TaNi6Cu5 in P2/m, neutral Cu vacancy (next to 3 Cu, 8 Ni and 1 Ta), 24-atom cell, from the pure elements by PET-OMat-S (machine-learned potential) => defect formation energy 1.7 eV
Hf2Nb2CN3 in P4/mmm, neutral Nb vacancy, 32-atom cell, from the pure elements by MACE-MPA-0 (machine-learned potential) => defect formation energy 1.7 eV